Simulation summary

Task: estimate the DD-RSH-CAM result for molybdenum at the antimony position in BiSbTe₃ in No. 10 (ordered alloy) (remark: this method missed its lab check).
Answer: sole stable charge state 0.00 e

Task: estimate the r²SCAN+rVV10 with HSE06 band edges result for gadolinium at the aluminum position in ordered Ga₀.₅Al₀.₅Sb in No. 115 (ordered alloy).
Answer: sole stable charge state 0.00 e

Task: estimate the r²SCAN+rVV10 with HSE06 band edges result for scandium at the aluminum position in ordered AlSb₀.₅As₀.₅ in No. 115 (ordered alloy).
Answer: sole stable charge state 0.00 e

Q: What does DD-RSH-CAM give for the palladium interstitial in InSb-I (remark: a lower state may be missing; a further charge may be stable; this method missed its lab check)?
A: The sole stable charge state is 0.00 e.

Task: estimate the r²SCAN+rVV10 with HSE06 band edges result for Bi on P's site in In4AsP3 in P-43m (an ordered alloy).
Answer: sole stable charge state 0.00 e

Q: What does HSE give for calcium at the germanium position in alpha-GeSe in No. 62?
A: The sole stable charge state is 0.00 e.

Task: estimate the DD-RSH-CAM result for Mn on Cd's site in zinc-blende CdTe in F-43m (remark: this method missed its lab check).
Answer: sole stable charge state 0.00 e